Calculated properties

1. TiWMnCo3Ge3 (Pmn21), (010) surface: RPBE (remark: on (010), next to Co and Mn) RPBE dissociative adsorption energy of NH3 (adjacent fragments) -1.02 eV